Computed values

According to r²SCAN, V_O defect in the interface region of a-La2O3 on a-SiO2 (1.5 Å into a-La2O3 from interface 2, 4 La neighbors (E_F = E_VBM of a-La2O3, μ set by O2 molecules)) (remark: one site in one model; a nearby site is lower; a lower state of another sort isn't counted; a lower structure may be missing; not checked against measurements) has a formation energy (q = +2) of 0.74 eV.